Simulation summary

Q: What does ωB97M-V//r2SCAN+rVV10 give for the reaction O-H* + Mo(MeCp)(CO)2(NO) → O-Mo(CO)2(NO)* + MeCpH (Mo(MeCp)(CO)2(NO) = dicarbonyl(methylcyclopentadienyl)(nitrosyl)molybdenum) on non-crystalline SiO2 with 4.1 surface OH groups per square nanometer (simulation cell cross-section 1.45 nm²) (remark: r2SCAN+rVV10 missed its lab check on barriers; one patch of a glass that a learned potential made; the slab has a lower form)?
A: The Ea from the adsorbed state is 2.08 eV and the apparent barrier (transition state vs. separated reactants) is 0.74 eV.

Task: estimate the RPBE//r2SCAN+rVV10 result for the etch step (*Si)2(*SiH)SiH + HF(g) + H2O(g) → (*Si)2SiHF + *SiH2 + H2O(g) (HF breaking the Si-Si dimer bond, with H2O as the proton's relay) on Si(100)-(2×1) surface with every surface dimer terminated by one H per atom (1.18 nm^2 surface supercell) (remark: r2SCAN+rVV10 missed its lab check on barriers).
Answer: intrinsic activation energy (relative to the adsorbed reactant) 1.56 eV, energy of the transition state relative to the isolated reactants 1.35 eV and barrier for the reverse step, starting from the adsorbed products 2.04 eV